Q: What does r²SCAN give for a neutral In-on-Au antisite in cubic Na3AuIn2 (#227) (24-atom cell)?
A: The average outward movement of the atoms coordinating the defect site is 0.092 Å and the maximum host-atom displacement is 0.095 Å.

Q: What does HSE give for a neutral Br vacancy (site 2 of 2) in Fr4AuBr3 (Cmmm) (32-atom cell)?
A: The average outward movement of the atoms coordinating the defect site is 0.047 Å and the maximum host-atom displacement is 0.058 Å.

Q: What does r²SCAN give for a neutral Mg vacancy (14-fold site) in Mg8LaAg4 (I4/mmm) (52-atom cell)?
A: The average outward movement of the atoms coordinating the defect site is -0.005 Å and the maximum host-atom displacement is 0.132 Å.

Q: What does r²SCAN give for a neutral Sr vacancy in perovskite SrFeO3 (35-atom cell)?
A: The average outward movement of the atoms coordinating the defect site is 0.065 Å and the maximum host-atom displacement is 0.069 Å.

Q: What does r²SCAN give for a neutral As vacancy in GaB2As2Sb (Cm) (30-atom cell) (remark: doubtful: a label or description may not fit the structure that was computed)?
A: The average outward movement of the atoms coordinating the defect site is 0.016 Å.

Q: What does HSE give for a neutral Se vacancy (site 2 of 4) in KLaSiSe4 (P21) (28-atom cell)?
A: The average outward movement of the atoms coordinating the defect site is -0.363 Å and the maximum host-atom displacement is 0.445 Å.

Q: What does r²SCAN give for a neutral Co vacancy in rhombohedral Mg2Co3Ga (#166) (24-atom cell)?
A: The average outward movement of the atoms coordinating the defect site is 0.011 Å and the maximum host-atom displacement is 0.082 Å.

Task: estimate the r²SCAN result for a neutral La vacancy (12-fold site) in tetragonal La2Pd5Ge2 (#123) (36-atom cell).
Answer: average outward movement of the atoms coordinating the defect site -0.116 Å and maximum host-atom displacement 0.168 Å

Q: What does r²SCAN give for a neutral Al-on-Pt antisite in tetragonal Mo6PtAl (#115) (32-atom cell)?
A: The average outward movement of the atoms coordinating the defect site is -0.019 Å and the maximum host-atom displacement is 0.029 Å.

Q: What does r²SCAN give for a neutral As vacancy (site 1 of 5) in Ga4B2As5Sb (P3m1) (36-atom cell)?
A: The average outward movement of the atoms coordinating the defect site is 0.519 Å and the maximum host-atom displacement is 0.602 Å.

Q: What does r²SCAN give for a neutral Nb vacancy (site 1 of 2) in distorted-rutile NbO2 (#88) (48-atom cell)?
A: The average outward movement of the atoms coordinating the defect site is 0.179 Å and the maximum host-atom displacement is 0.441 Å.

Q: What does r²SCAN give for a neutral Al-on-In antisite in In2GaAlN4 (P-42m) (32-atom cell)?
A: The average outward movement of the atoms coordinating the defect site is -0.207 Å and the maximum host-atom displacement is 0.207 Å.

Task: estimate the r²SCAN result for a neutral Fe vacancy (site 2 of 3) in orthorhombic Fe3PdNi4 (#51) (32-atom cell).
Answer: average outward movement of the atoms coordinating the defect site -0.037 Å and maximum host-atom displacement 0.163 Å

Task: estimate the HSE result for a neutral Be vacancy (site 1 of 2) in Mg2BeCdS4 (R3m) (64-atom cell).
Answer: average outward movement of the atoms coordinating the defect site 0.329 Å and maximum host-atom displacement 0.446 Å

Task: estimate the r²SCAN result for a neutral C vacancy in tetragonal YRu2Ga2C (#123) (24-atom cell).
Answer: average outward movement of the atoms coordinating the defect site 0.133 Å and maximum host-atom displacement 0.133 Å

Q: What does GGA-PBEsol give for a neutral Cr vacancy (site 3 of 5) in Ta2NbCr5N4 (P4mm) (48-atom cell) (remark: doubtful)?
A: The average outward movement of the atoms coordinating the defect site is -0.015 Å and the maximum host-atom displacement is 0.096 Å.

Q: What does r²SCAN give for a neutral Mn vacancy (site 1 of 2) in trigonal Sr3Mn2FeO9 (#156) (45-atom cell)?
A: The average outward movement of the atoms coordinating the defect site is 0.159 Å and the maximum host-atom displacement is 0.181 Å.

Task: estimate the r²SCAN result for a neutral Sb-on-Al antisite in tetragonal InAlAsSb (#115) (32-atom cell).
Answer: average outward movement of the atoms coordinating the defect site 0.248 Å and maximum host-atom displacement 0.308 Å

Task: estimate the r²SCAN result for a neutral Ge vacancy (site 2 of 11) in monoclinic Sn2Ge11Si3 (#6) (32-atom cell) (remark: doubtful: a label or description may not fit the structure that was computed).
Answer: average outward movement of the atoms coordinating the defect site -0.595 Å and maximum host-atom displacement 2.180 Å

Q: What does GGA-PBEsol give for a neutral O vacancy in α-quartz SiO2 (P3121) (27-atom cell)?
A: The average outward movement of the atoms coordinating the defect site is -0.323 Å and the maximum host-atom displacement is 0.681 Å.

Q: What does r²SCAN give for a neutral O vacancy (site 2 of 4) in monoclinic Cu4In3GaO8 (#10) (32-atom cell) (remark: doubtful: the result may have an error that comes from the set-up or the analysis)?
A: The average outward movement of the atoms coordinating the defect site is -0.264 Å.

Task: estimate the HSE result for a neutral Hg-on-Zn antisite (next to 2 S and 2 Se) in triclinic HgZn3SSe3 (#1) (32-atom cell).
Answer: average outward movement of the atoms coordinating the defect site 0.165 Å and maximum host-atom displacement 0.176 Å

Task: estimate the r²SCAN result for a neutral Sr vacancy (site 2 of 2) in rhombohedral Sr4AuN2I (#166) (32-atom cell).
Answer: average outward movement of the atoms coordinating the defect site 0.208 Å and maximum host-atom displacement 0.653 Å

Q: What does r²SCAN give for a neutral Ru-on-Zr antisite in ZrRuPdGa (I-4m2) (32-atom cell)?
A: The average outward movement of the atoms coordinating the defect site is -0.072 Å and the maximum host-atom displacement is 0.132 Å.